First-principles data

| compound | space group | system | functional | remark | result |
|---|---|---|---|---|---|
| InGaZnO4 in the amorphous phase | - | Zn atom (bonded to 4 O; to 5 O without the defect; 2.32 Å from the defect) at an O vacancy (charge +2; the missing O was bonded to 1 Ga and 3 Zn; nearest metals Zn at 2.1 Å, Zn at 2.1 Å, Ga at 2.1 Å, Zn at 2.3 Å and Ga at 3.1 Å) | LAK on r2SCAN geometries | such values missed their lab check; a learned potential made the glass | ⁶⁷Zn NMR quadrupolar coupling parameter C_Q -31.2 MHz |
| In2O3 in the amorphous phase | - | O atom (bonded to 3 In; 3.30 Å from the defect) at an O vacancy holding one H (charge -1; as H on metal; the missing O was bonded to 3 In; nearest metals In at 1.4 Å, In at 1.9 Å, In at 2.3 Å, In at 3.1 Å and In at 3.8 Å) | DFT-r2SCAN | not checked against measurements; a learned potential made the glass; metals trap two of the electrons, and in HSE06 such forms are almost never as stable as charge +1; without the cell's charged background, about 0.2 eV higher per unit of positive charge; with the core hole its sign may differ | initial-state O 1s core-level binding energy shift relative to the O average in the defect-free film -0.49 eV; initial-state chemical shift of the O 1s XPS binding energy from the same atom's defect-free value -0.09 eV |
| Sb adatom on a freestanding InSe monolayer | - | - | rev-vdW-DF2 | not checked against measurements | binding energy of the free neutral atom to the sheet (positive if bound) 0.33 eV |
| isolated neutral Cr–Ag atom pair | - | lowest electronic state found, relative to the separate atoms | scalar-relativistic MP2 | not checked against measurements | V(r = 0.7 Å) 564.1 eV; V(r = 0.8 Å) 328.8 eV; V(r = 0.9 Å) 200.6 eV; V(r = 1 Å) 126.2 eV; V(r = 1.1 Å) 80.64 eV; V(r = 1.2 Å) 52.30 eV |
| reaction Ru(EtCp)(dmpd)* → Ru(CH3C(CH)CHC(CH2)CH3)(EtCp)* + H* on Ru(0001) precovered with 3.8 NH per nm² | - | 1.59 nm² cell, dmpd: 2,4-dimethylpentadienyl | harmonic transition-state theory on r2SCAN+rVV10//rev-vdW-DF2 | the same calculation in rev-vdW-DF2 missed its lab check on clean surfaces' barriers; may be too fast, as any rise to the separated fragments isn't counted | log10 of the forward rate constant in s⁻¹ at 200 °C 8.7; log10 of the forward rate constant in s⁻¹ at 300 °C 9.4; log10 of the forward rate constant in s⁻¹ at 400 °C 9.9 |
| amorphous 1:4:1 indium-gallium-zinc oxide | - | Ga atom (bonded to 4 O; 3.35 Å from the defect) at an O vacancy holding two H (charge 0; as two H on metals; the missing O was bonded to 1 In and 2 Ga; nearest metals Ga at 2.1 Å, Ga at 2.4 Å, In at 2.5 Å, Ga at 2.9 Å and Ga at 3.3 Å) | DFT-r2SCAN | not checked against measurements; a learned potential made the glass; with the core hole its sign may differ | initial-state Ga 1s core-level binding energy shift relative to the Ga average in the defect-free film 0.32 eV; initial-state chemical shift of the Ga 1s XPS binding energy from the same atom's defect-free value 0.00 eV |
| Si(001)-(2×1) surface covered with adsorbed hydrogen | - | loss peak (mostly the Ge-H stretch of GeH2 bonded to two Si; the higher in wavenumber of 2 such) in the infrared difference spectrum (after less before, reacting groups only, field normal to the surface, 20 cm-1 line width) of the step H* + H* → H2(g) (with both atoms from the first of two neighbouring top atoms that aren't dimerised (SiH-H and GeH-H); each site atom also has an outer H), 2.4 nm² cell | r2SCAN+rVV10 | not checked against measurements; this method's intensities are noisy on Si and Ge, and weak ones by twofold or more; the product may have lower forms | lost infrared intensity, normalised to one cell and quoted for a single line of matching height 9.4 km/mol |
| gas-phase reaction CuCp(PMe3) → CuCp + PMe3 | - | - | CCSD(T)//PBE0-D3(BJ) | - | bond dissociation enthalpy at 298 K 231.6 kJ/mol |
| Al7ScN8 | Cm | B_i center, an ordered alloy | DFT-HSE06 | a lower state may be missing; this method missed its lab check | max. stable charge state q 3 e; lowest stable charge state -3 e |
| gas-phase reaction GaMe3(SMe2) → GaMe3 + Me2S | - | - | a collision-limit estimate on ωB97M-V//PBE0-D3(BJ) | not checked against measurements | common logarithm of an upper bound on the high-pressure-limit rate constant in s⁻¹ at 200 °C 11.8; common logarithm of an upper bound on the high-pressure-limit rate constant in s⁻¹ at 300 °C 12.8 |
| zinc blende Ga0.75Sc0.25N with In on 12.5% of the cation sites | - | stress-free, one quasi-random Ga30Sc12In6N48 cell | HSE06 on r2SCAN+rVV10 geometries | not checked against measurements | ΔE_v relative to wurtzite (anion alignment) -0.14 eV; conduction band minimum relative to that of the wurtzite phase, anion-aligned -0.20 eV |
| amorphous In-Ga-Zn oxide (In:Ga:Zn = 2:2:1) | - | O atom (bonded to 2 In, 1 Ga and 1 Zn at 1.91 to 2.17 Å), defect-free, quenched sample 7 | LAK on r2SCAN geometries | such values missed their lab check; a learned potential made the glass | ¹⁷O quadrupolar coupling constant C_Q 1.11 MHz |
| Sn-substituted InP (F-43m, 3.12% Sn occupancy on the In site, 6.1×10²⁰ cm⁻³) | - | periodic array of neutral dopants, at the undoped r2SCAN+rVV10 lattice | DFT-r2SCAN | not checked against measurements | Δ(E_F − E_CBM) on switching on spin-orbit coupling for the pristine host in the rigid-band approximation (RBA) at the same n-type carrier density -0.003 eV |
| cyclo[CCHCHCHCH](ads) + O(ads) → cyclo[CCCHCHCH](ads) + OH(ads) on Mo(111) | - | - | RPBE//rev-vdW-DF2 | not checked against measurements | Δ_rE for separately adsorbed species -0.13 eV |
| amorphous Al2O3 with 7.2×10¹⁴ OH/cm² | - | reaction [C4H9O3P]H* + MoO2Cl2 → [C4H9O3P]MoO2Cl* + HCl at a full inhibitor layer of butylphosphonic acid (bound by BuPO3H2 + OH* → PC4H10O3* + H2O; 5.4 per nm²), less one molecule per cell,, 1.11 nm² cell, gas at 10 Pa | transition-state theory on rev-vdW-DF2//r2SCAN+rVV10 | not checked against measurements; no saddle was found; one patch of a glass that a learned potential made; the products lie above the transition state; the reference layer relaxed to a lower form; the slab has a lower form; with estimated vibrations | log10 of the reaction probability per surface collision at 400 °C -4.1 |
| wurtzite Al0.75Sc0.25N doped with 8.33% B on the cation sites | - | (0001) film at +2% biaxial strain, one quasi-random Al32Sc12B4N48 cell | r2SCAN+rVV10 | - | effective coordination number of nitrogen 3.2; mean N bond length 1.845 Å |
| amorphous SiO2 with 4.1×10¹⁴ OH/cm² | - | reaction O-[C3H9Si]* + MoOF4 → O-MoOF3* + [C3H9Si]F at a full inhibitor layer of (dimethylamino)trimethylsilane (bound by SiMe3(NMe2) + H* → SiC3H9* + C2H7N; 2.8 per nm²), 1.45 nm² cell, gas at 10 Pa | transition-state theory on optB88-vdW//r2SCAN+rVV10 | not checked against measurements; an unconfirmed saddle; one patch of a glass that a learned potential made; the separated products may be too high; the slab has a lower form; with estimated vibrations | log10(r_net / s⁻¹) per site at 250 °C, competing reactions neglected -7.3; log10(r_net / s⁻¹) per site at 400 °C, competing reactions neglected -5.9; log10(r_net / s⁻¹) per site at 550 °C, competing reactions neglected -4.9 |
| amorphous 4:1:1 indium-gallium-zinc oxide | - | mean spectrum of 8 random O atoms, defect-free, quenched sample 3, 1 eV broadening, energy scale calibrated to ZnO's measured peak | r2SCAN with half a core hole | such values missed their lab check; a learned potential made the glass | leading-edge position of the O K-edge XAS at σ_abs = 0.25 Mb 531.61 eV; O K-edge XAS centroid (528–548 eV) 538.49 eV; oxygen K-edge absorption peak energy (1st of 2 peaks) 533.8 eV; absorption peak position E_peak at the O K edge (peak 2 of 2) 537.8 eV |
| 2V_S (adjacent, same sublayer) in free-standing monolayer 1T-HfS2 | - | - | r2SCAN+rVV10 | a further charge may be stable | lowest-energy charge state for a mid-gap Fermi level 2 e |
| wurtzite Al0.67Sc0.33N(0001) capacitor with short-circuited Al(111) electrodes | - | 8 cation planes thick, ordered alloy with zigzag chains of the rarer cation, fcc Al strained to fit the film, abrupt single-domain model, with 1/3 O added for each outermost cation at its top interface, polarized toward the top interface | TASK on r2SCAN+rVV10 geometries | not checked against measurements; an electrode reconstructed; an electrode reconstructed in the reference capacitor | n-type Schottky barrier shift at the top interface with respect to the stoichiometric case -0.42 eV |
| (3 1 0) APB (R = 1/2[1 -1 1]) in CsCl-type IrAl | - | - | DFT-r2SCAN | not checked against measurements | excess energy per unit area of the APB 2.119 J/m2 |
| isolated neutral Mg–Tc atom pair | - | lowest electronic state found, relative to the separate atoms | scalar-relativistic LDA | not checked against measurements | V(r = 0.2 Å) 9558.7 eV; V(r = 0.25 Å) 5871.4 eV; V(r = 0.3 Å) 3823.1 eV; V(r = 0.35 Å) 2628.1 eV; V(r = 0.4 Å) 1886.9 eV; V(r = 0.45 Å) 1381.8 eV |
| cubic InP | F-43m | Ir_In center, net spin 0 μB at charge +2 and 1 μB at charge +1 | DD-r2SCAN + one-dimensional multiphonon theory with HSE06 coupling | such values missed their lab check badly, and real capture can be far faster | direct nonradiative multiphonon hole capture cross section at T = 300 K, initial charge state +1 5e-16 cm² |
| a regular Ge-Ge bond near the interface of GeO2 on Ge(001) | - | 1.1 Å into the Ge from interface 1, total charge 0, reaction: Ge-Ge + H2 → Ge-H + H-Ge | DFT-r2SCAN | one path at one site in one model; not checked against measurements | reverse barrier 1.50 eV |